DFT results

vacuum-separated ZrO2 (-111) slab containing 6 cation layers and constructed from the monoclinic structure (space group P21/c), bare, doped with 1 Ti for Zr per 44 Å² cell, dopants in the outermost cation layer; one-shot HSE06 on r2SCAN+rVV10 orbitals and geometries (remark: not checked against measurements); ΔE_sol (host + rutile TiO2 → doped host + monoclinic ZrO2): 0.221 eV per Ti